Simulation summary

DFT-HSE06 gives silver on the silicon site in 4H-silicon carbide (in its lowest form at each charge) (remark: not checked against measurements) a change in formation energy at a hydrostatic volume change of -1.5% (charge +1, Fermi level at the valence band top) of 178 meV, a change in formation energy at a hydrostatic volume change of +1.5% (charge +1, Fermi level at the valence band top) of -175 meV, a change in formation energy at -2% biaxial strain in the (001) plane (charge +1, Fermi level at the valence band top) of 418 meV, a change in formation energy at +2% biaxial strain in the (001) plane (charge +1, Fermi level at the valence band top) of -299 meV, a change in formation energy at -1% strain under uniaxial stress along [100] in the most favourable orientation (charge +1, Fermi level at the valence band top) of 99 meV and a change in formation energy at +1% strain under uniaxial stress along [100] in the most favourable orientation (charge +1, Fermi level at the valence band top) of -81 meV.

PBEsol ΔSCF on HSE06 geometries gives an N atom (bonded to 1 H at 1.01 Å and 2 Ge at 1.79 to 1.80 Å; 2.4 Å into the amorphous GeO2 from the interface) in a stack of nitrided GeO2 layer on (001)-oriented Ge (remark: atoms' shifts narrowly missed their lab check; one small model of the interface) a core-level N 1s binding energy (from the valence band maximum of Ge, calibrated to one measured line) of 398.24 eV.